{"formula": "orthorhombic Ta2C", "sg": "Pnma, #62", "xc": "DFT (r2SCAN)", "tantalum 5d density of states at the Fermi energy per eV per tantalum atom": 0.24, "carbon 2p density of states at the Fermi energy per eV per carbon atom": 0.026}